Co2PtNi9 in P-3m1, #164 by EAM (force field) → bulk elastic modulus 191 GPa
Pt2PdNi4 in R3m, (11-20) surface, 4.0 Å film by DFT-PBEsol → net magnetic moment μ 0.66 μB per atom
TiTa2NbMo4 in R-3m, (11-20) surface, 6.8 Å film by DFT-PBEsol → density of electronic states g(E) within roughly 0.2 eV on either side of the Fermi level 1.059 states/eV per atom
Cd4SSe2Te in Amm2, #38, Te_i (q = 0) center, calculated in a cell of 32 atoms by DFT-HSE06 → maximum host-atom displacement 0.879 Å
Mg8Pd2Sn3 in Cmmm, #65, (100) surface plane, 4.3 Å slab by optB86b-vdW → vacuum work function 3.67 eV
Sn3GeSi6 in Cm, #8, P_Si center (site 3 of 6), 1/18 substitution by DFT-HSE06 → substitutional energy 0.54 eV
SnGeTe3 in Ima2, #46, (010) surface plane, 12.6 Å slab by DFT-r2SCAN (remark: doubtful) → density of electronic states g(E) within roughly 0.2 eV on either side of the Fermi level 0.281 states/eV per atom
YSc2N3 in P2_1/m, #11, (100) surface plane, 11.3 Å slab by DFT-HSE06 → CBM depth below vacuum 2.50 eV
C in P6/mmm, #191, H_i (q = 0) center, calculated in a cell of 72 atoms by r2SCAN+rVV10 → total spin magnetic moment of the cell 0.999 Bohr magnetons, maximum atom-resolved spin moment 0.373 Bohr magnetons
BaRh4Sn6 in I-42m, #121, (001) surface plane, 14.4 Å slab by DFT-PBEsol → vacuum work function 4.25 eV
Ag3TeSe3F in R3m, #160 by M06-HF → optical absorption threshold at 10 per micron 7.004 eV, R(589 nm) 10.90 %, index of refraction at 589 nm 1.986, extinction coefficient at 589 nm 0.000, index of refraction at 193 nm 2.521, extinction coefficient at 193 nm 0.000
Zr2TiN in Immm, #71, (100) surface plane, 4.9 Å slab by DFT-HSE06 → density of electronic states g(E) within roughly 0.2 eV on either side of the Fermi level 0.419 states/eV per atom